crystal, symmetry, system, theory, remark, result
anatase TiO2, I41/amd, interstitial N, r2SCAN with HSE06 band edges, -, unpaired electrons (charge +5) 0.00; unpaired electrons (charge +3) 0.00; unpaired electrons (charge +2) 1; unpaired electrons (charge +1) 0.00; unpaired electrons (charge -1) 0.00
triclinic Na2SiO2(OH)2·4H2O, #2, Al_Si, r2SCAN+rVV10 with HSE06 band edges, further charges may be stable, unpaired electrons (charge 0) 1; unpaired electrons (charge -1) 0.00
orthorhombic cesium thulium zinc telluride CsTmZnTe3, #63, vanadium-for-Zn substitution, r2SCAN+rVV10 with HSE06 band edges, -, unpaired electrons (charge +1) 2; unpaired electrons (charge 0) 3; unpaired electrons (charge -1) 4
tetragonal magnesium beryllium selenide MgBeSe2, #122, Br_Se, r2SCAN with HSE06 band edges, further charges may be stable, unpaired electrons (charge +1) 0.00; unpaired electrons (charge 0) 1
tetragonal zinc gallium sulfide ZnGa2S4, #111, Vac_Zn, r2SCAN with HSE06 band edges, further charges may be stable, unpaired electrons (charge +2) 0.00; unpaired electrons (charge 0) 0.00; unpaired electrons (charge -1) 1; unpaired electrons (charge -2) 0.00
GaF3, R-3c, S on F's site, r2SCAN with HSE06 band edges, further charges may be stable, unpaired electrons (charge +3) 0.00; unpaired electrons (charge +1) 0.00; unpaired electrons (charge 0) 1; unpaired electrons (charge -1) 0.00
BaGaAlTe4, P4/nbm, Ga vacancy, r2SCAN+rVV10 with HSE06 band edges, further charges may be stable, unpaired electrons (charge +2) 1; unpaired electrons (charge +1) 0.00; unpaired electrons (charge -2) 1
ethylene glycol (C2H6O2), -, "Vac_H, Wyckoff position 4a (0.12, 0.12, 0.32)", r2SCAN+rVV10 with HSE06 band edges, -, unpaired electrons (charge +1) 0.00; unpaired electrons (charge 0) 1; unpaired electrons (charge -1) 0.00
trirutile-type Bi2MgO6, -, Sn_Bi, r2SCAN with HSE06 band edges, further charges may be stable, unpaired electrons (charge 0) 1; unpaired electrons (charge -1) 0.00
Zn2Te3O8, C2/c, "Zn on Te's site, site 4e at 0 0.87 0.25", r2SCAN with HSE06 band edges, further charges may be stable, unpaired electrons (charge -1) 1; unpaired electrons (charge -2) 0.00
cubic niobium rhodium germanide NbRhGe, #216, B_Ge, r2SCAN with HSE06 band edges, further charges may be stable, unpaired electrons (charge 0) 1; unpaired electrons (charge -1) 0.00
Cu6Hg3As4S12, R3, "Co on As's site, site 9b at 0.17 0.12 0.99", r2SCAN with HSE06 band edges, -, unpaired electrons (charge 0) 4; unpaired electrons (charge -1) 3